Simulation summary

compound & system & method & remark & quadrupole coupling C_Q of ¹⁷O [MHz] \\
\hline
amorphous InGaZnO4 of low density (4.75 g/cm³) & O atom (bonded to 1 Ga and 2 Zn at 1.81 to 1.91 Å), defect-free, quenched sample 1 & HSE06 on r2SCAN geometries & such values missed their lab check; a learned potential made the glass & 5.74 \\